cubic perovskite PbHfO3 by DFT (r2SCAN) → Hf–O nearest-neighbor distance 2.07 Å, Pb–O nearest-neighbor distance 2.92 Å
LaCo2Sn2 (space group C2/m) by DFT (r2SCAN) → Co–Sn nearest-neighbor distance 2.58 Å, La–Co nearest-neighbor distance 3.30 Å
Ac2Ni2Br (space group R-3m) by r2SCAN+rVV10 → Ni–Ni nearest-neighbor distance 2.40 Å, Ac–Ni nearest-neighbor distance 3.07 Å, Ac–Br nearest-neighbor distance 3.46 Å
calcium rhodium tin germanide CaRh3SnGe (space group P-6m2, no. 187) by DFT (r2SCAN) → Rh–Ge nearest-neighbor distance 2.50 Å, Rh–Sn nearest-neighbor distance 2.60 Å, Ca–Sn nearest-neighbor distance 3.32 Å
lithium silver tin bromide LiAgSn2Br6 (space group R3, no. 146) by r2SCAN+rVV10 → Li–Br nearest-neighbor distance 2.66 Å, Ag–Br nearest-neighbor distance 2.77 Å, Sn–Br nearest-neighbor distance 2.83 Å
potassium zinc arsenide KZnAs (space group P-6m2, no. 187) by r2SCAN+rVV10 → Zn–As nearest-neighbor distance 2.42 Å, K–Zn nearest-neighbor distance 3.52 Å
LaAu2Bi intermetallic (space group P6_3/mmc, no. 194) by r2SCAN+rVV10 → Au–Au nearest-neighbor distance 2.78 Å, Au–Bi nearest-neighbor distance 3.00 Å, La–Au nearest-neighbor distance 3.16 Å
spinel Yb2MnSe4 by r2SCAN+rVV10 → Mn–Se nearest-neighbor distance 2.52 Å, Yb–Se nearest-neighbor distance 2.82 Å
Y3Pt7Ga4 intermetallic (space group C2/m, no. 12) by DFT (r2SCAN) → Pt–Ga nearest-neighbor distance 2.46 Å, Y–Ga nearest-neighbor distance 2.97 Å, Y–Pt nearest-neighbor distance 2.99 Å
Eu2(C4O4)2(C2O4)·4H2O (space group P2_1/c, no. 14) by r2SCAN+rVV10 → H–O nearest-neighbor distance 0.97 Å, C–O nearest-neighbor distance 1.24 Å, Eu–O nearest-neighbor distance 2.40 Å
1:2 ordered perovskite Ba3CoNb2O9 by r2SCAN+U → Nb–O nearest-neighbor distance 1.92 Å, Co–O nearest-neighbor distance 2.13 Å, Ba–O nearest-neighbor distance 2.88 Å
strontium lanthanum manganese oxide SrLa2Mn3O9 (space group P-3m1, no. 164) by r2SCAN+U → Mn–O nearest-neighbor distance 1.93 Å, La–O nearest-neighbor distance 2.70 Å, Sr–O nearest-neighbor distance 2.74 Å
calcium magnesium silicide Ca5Mg19Si12 (space group P-62m, no. 189) by DFT (r2SCAN) → Mg–Si nearest-neighbor distance 2.51 Å, Ca–Si nearest-neighbor distance 3.29 Å
titanium tin fluoride TiSnF6 (space group P2/c, no. 13) by r2SCAN+rVV10 → Ti–F nearest-neighbor distance 1.80 Å, Sn–F nearest-neighbor distance 2.16 Å
thallium nickel chromium sulfide TlNiCrS3 (space group P2_1/m, no. 11) by DFT (r2SCAN) → Ni–S nearest-neighbor distance 2.22 Å, Cr–S nearest-neighbor distance 2.36 Å, Tl–S nearest-neighbor distance 3.09 Å
PdRhIrO6 (space group P-31c) by DFT (r2SCAN) → Ir–O nearest-neighbor distance 1.95 Å, Rh–O nearest-neighbor distance 1.97 Å, Pd–O nearest-neighbor distance 2.09 Å